an O vacancy near the interface of amorphous ZrO2 on amorphous Al2O3, 0.9 Å into the amorphous Al2O3 from interface 1, at a site bonded to 2 Al + 1 Zr
functional: HSE
remark: one site in one model; a metastable level; includes a wider rearrangement of the stack; not converged with the cell's size; a lower structure may be missing; this method missed its lab check; includes rebonding
vertical defect level above the valence band edge of amorphous ZrO2, charge state +1 to +2: 1.53 eV
structural relaxation energy after vertical charging, q = +1 to q = +2: 3.02 eV
mass-weighted displacement ΔQ between charge states +2 and +1: 11.5 amu^½ Å